compound; symmetry; theory; polycrystalline longitudinal sound velocity [km s⁻¹]; polycrystalline shear wave velocity [km s⁻¹]; Debye temperature from elastic constants [K]
monoclinic Y2CoRh2Ge; No. 12; PBEsol; 5.078; 2.530; 331.5
monoclinic Sc4AsSbPBi; No. 10; PBEsol; 4.920; 2.777; 327.2
cubic LaAlBr6; No. 225; PET-MAD-S 1.6 (machine-learned potential); 4.044; 2.171; 211.4
orthorhombic SrMn2NAs; No. 63; r2SCAN; 5.099; 3.154; 401.5
Pt7In; Fm-3m; PET-MAD-S 1.6 (machine-learned potential); 3.702; 1.546; 207.8
rhombohedral Mo3As2P; No. 155; PBEsol; 6.654; 3.790; 505.5
MgNbRuNi; F-43m; SevenNet-l3i5 (machine-learned potential); 5.476; 2.338; 319.1
orthorhombic AgSbSe; No. 31; PBEsol; 3.393; 1.271; 148.4